When NiSi (MnP-type), (110) twin boundary, Ni on Si site (substituting on the most open Si site, one antisite atom per 0.68 nm²) is calculated with r2SCAN meta-GGA (remark: not checked against measurements), the solute segregation energy, referenced to a substitutional site in bulk NiSi (negative values favour segregation) is -0.14 eV.